Simulation summary

DFT (r2SCAN) gives cubic MoCr2 in Fd-3m, no. 227 a density of states at the Fermi level of 1.38 per eV per atom. DFT (r2SCAN) gives HfPt2Zn3 in P6/mmm a density of states at the Fermi level of 0.56 per eV per atom. DFT (r2SCAN) gives monoclinic BaPt2SbAs in P21/m, no. 11 a density of states at the Fermi level of 0.49 per eV per atom. DFT (r2SCAN) gives tetragonal LaNi2SnSb in P4/nmm, no. 129 a density of states at the Fermi level of 0.46 per eV per atom. DFT (r2SCAN) gives tetragonal ZrPd12Sn3 in P4/mmm, no. 123 a density of states at the Fermi level of 0.24 per eV per atom. DFT (r2SCAN) predicts that hexagonal LaAl5 in P6/mmm, no. 191 has a density of states at the Fermi level of 0.49 per eV per atom. DFT (r2SCAN) gives rhombohedral Mg3Ag4In in R-3m, no. 166 a density of states at the Fermi level of 0.24 per eV per atom. DFT (r2SCAN) gives AgIn4Ga2 in Cc a density of states at the Fermi level of 0.36 per eV per atom. DFT (r2SCAN) predicts that orthorhombic SrNi5Sn2 in Immm, no. 71 has a density of states at the Fermi level of 0.87 per eV per atom. DFT (r2SCAN) predicts that tetragonal CaZn8 in I4/mmm, no. 139 has a density of states at the Fermi level of 0.27 per eV per atom. DFT (r2SCAN) predicts that rhombohedral ScMg2Cu9 in R-3m, no. 166 has a density of states at the Fermi level of 0.45 per eV per atom. DFT (r2SCAN) predicts that orthorhombic Ti2NbCo3 in Imma, no. 74 has a density of states at the Fermi level of 0.55 per eV per atom. DFT (r2SCAN) gives La2Ni2Ga in Cmmm a density of states at the Fermi level of 0.62 per eV per atom. DFT (r2SCAN) predicts that orthorhombic CuAg2Zn3 in Cmmm, no. 65 has a density of states at the Fermi level of 0.22 per eV per atom. DFT (r2SCAN) predicts that tetragonal ScZrTiIn in P4/nmm, no. 129 has a density of states at the Fermi level of 0.85 per eV per atom. DFT (r2SCAN) gives tetragonal RhIrTaO6 in P42nm, no. 102 a density of states at the Fermi level of 0.037 per eV per atom. DFT (r2SCAN) gives rhombohedral Ba6Pt2Ag in R3, no. 146 a density of states at the Fermi level of 0.84 per eV per atom. DFT (r2SCAN) gives orthorhombic LiNpHfS4 in Imma, no. 74 a density of states at the Fermi level of 0.038 per eV per atom. DFT (r2SCAN) gives orthorhombic CaFe2AsN in Cmcm, no. 63 a density of states at the Fermi level of 0.064 per eV per atom. DFT (r2SCAN) predicts that tetragonal Y2Ir4InSn3 in P-4m2, no. 115 has a density of states at the Fermi level of 0.62 per eV per atom. DFT (r2SCAN) gives orthorhombic YMn6Ge6 in Immm, no. 71 a density of states at the Fermi level of 0.38 per eV per atom. DFT (r2SCAN) predicts that tetragonal LaMgZn2Al in I-4m2, no. 119 has a density of states at the Fermi level of 0.48 per eV per atom. DFT (r2SCAN) gives Y5Mg16Cu5 in Cmcm a density of states at the Fermi level of 0.49 per eV per atom. DFT (r2SCAN) gives SmZn2Al2 in I4/mmm a density of states at the Fermi level of 0.26 per eV per atom.